Calculated properties

formula, space group, system, theory, remark, result
"hydroxylated monoclinic HfO2(-111), with 2.3 terminal OH and 2.3 bridging OH per nm²", -, "band of the bend of OH bonded to Hf (one mode per cell) at the reacting site before the step O-H* + MoF6 → O-MoF5* + HF, 1.3 nm² cell", rev-vdW-DF2, "not checked against measurements; other bonds also changed, which the equation doesn't show", IR intensity per cell with the field normal to the surface 23 km/mol
β-Si₃N₄(0001) with 6.0 NH₂/nm² and 6.0 NH/nm², -, "band of the bend of NH bonded to two Si (one mode per cell) at the reacting site after the step N-HfCl3* + N2H4 → N-HfCl2(NHNH2)* + HCl (earlier: HfCl4 binds at N-H and loses Cl as HCl), 1.5 nm² cell", r2SCAN+rVV10, not checked against measurements; the product may have lower forms, IR intensity per cell with the field normal to the surface 4.2 km/mol
amorphous 1:3:2 indium-gallium-zinc oxide, -, "In atom (neighbours O at 2.10, 2.19, 2.20 and 2.51 Å; nearest metal Zn at 2.97 Å; 2.39 Å from the defect) with the most spin in its sphere at an O vacancy holding one H (charge 0; as H on metal; the missing O was bonded to 1 In and 2 Ga; nearest metals Ga at 1.8 Å, Ga at 2.0 Å, In at 2.4 Å, Zn at 3.3 Å and In at 3.6 Å)", LAK on r2SCAN geometries, not checked against measurements; a learned potential made the glass; the isotropic part lacks core polarization; this form is never the stable one in HSE06, Fermi contact term for ¹¹⁵In 6766 MHz; smallest-magnitude principal value of the ¹¹⁵In hyperfine tensor 6675 MHz; principal ¹¹⁵In hyperfine coupling constant of intermediate magnitude 6686 MHz; strongest principal hyperfine coupling to the indium-115 nucleus 6937 MHz
1 ML H(fcc)/Ru(0001), -, "O atom (in C8H21HfO4; bonded to H, C and Hf) of reacted Hf(OEt)4 (turned into C8H21HfO4 (with H from the slab, on Ru)), coverage 0.63 per nm²", r2SCAN on r2SCAN+rVV10 geometries, other products may be lower, ground-state Bader charge of O -1.24 e; Bader charge of O with the core hole (hole charge included) -0.88 e; change in adsorbate Bader electron population from the ground state to the core-hole state (overestimates electron transfer) 0.33
grain boundary diffusion of C along the Σ3(112)[11̄0] symmetric tilt boundary of fcc Rh, -, -, RPBE, the same calculation in r2SCAN missed its lab check, "sum of migration energy along [11̄0] and any defect formation energy 0.43 eV; sum of migration energy along [111̄] and any defect formation energy 1.65 eV; activation energy in the easiest direction minus the bulk value -1.11 eV; activation energy in the easiest direction minus the bulk value, plus the segregation energy -1.44 eV"
reaction Co(acac)2* → Co(CH3C(O)CHC(CH2)O)(acac)* + H* on Co/Si-terminated CoSi(100) precovered with 5.1 CH3 per nm², -, "1.56 nm² cell, acac: acetylacetonate", rev-vdW-DF2, this method missed its lab check on clean surfaces' barriers; it binds differently on the clean surface, "coverage-induced shift of the transition-state energy from its clean-surface value, both relative to the gas phase 2.52 eV"
the reaction (CH3)3CNH2* → (CH3)3CNH* + H* on Mo(110) precovered with 10.7 F per nm², -, 1.12 nm² cell, rev-vdW-DF2, "this method missed its lab check on clean surfaces' barriers; the layer rearranges into a higher form than its reference, and a lower one may exist; the layer has a lower arrangement that the search missed", activation barrier relative to the adsorbed reactant 1.07 eV
α-quartz SiO₂, P3₂21, "nearest-neighbor Al_Si–Va_O pair, net spin 0 μB at charge +1 and 1 μB at charge 0, in a metastable form at charge +1", DD-r2SCAN, it has rearranged away from the named sites; one charge is never the lowest (negative U), ε(+/0) − Ev 5.42 eV; donor ionization energy (+/0) 5.16 eV
"conversion of 10 TiF₄ and 12 SiHCl₃ gas molecules into one formula unit of solid TiSi₂ plus 9 TiCl₄, 10 SiF₄ and 6 H₂ in the gas phase", -, -, optB88-vdW//rev-vdW-DF2, "this method missed its lab check, putting depositions too far uphill", "ZPE-uncorrected reaction energy (electronic energies only) -11.05 eV; ΔG_rxn (200 °C, each gas at 1 bar) -11.31 eV; ΔG_rxn (300 °C, each gas at 1 bar) -11.35 eV; ΔG_rxn (400 °C, each gas at 1 bar) -11.42 eV"
ZrO₂, P4₂/nmc, "tetragonal structure, in tension along [100], other stresses relaxed", RPBE, not checked against measurements; the functionals may not fail in the same way; in r2SCAN an instability sets in before the peak, ε_eng at peak tensile stress 8.1 %
HfSiO4, I41/amd, "Mn on Hf's site, charge -2, spin 5/2, about D2d symmetry, nucleus: Si with 4 O at 1.60 to 1.64 Å, 3.61 Å from the atom with the most spin, mean of 4 alike", DD-PBE0 on HSE06 geometries, -, integrated spin magnetization in the atom's Voronoi volume 0.004 electrons
a-InZnO (In:Zn = 1:3), -, "In atom (bonded to 5 O; to 6 O without the defect; 2.65 Å from the defect) at an O vacancy (charge +2; the missing O was bonded to 1 In and 3 Zn; nearest metals Zn at 2.2 Å, Zn at 2.4 Å, Zn at 2.4 Å, In at 2.6 Å and Zn at 3.1 Å)", HSE06 on r2SCAN geometries, "such values missed their lab check, which had only other elements; a learned potential made the glass", ¹¹⁵In nuclear quadrupole coupling constant (C_Q) 149 MHz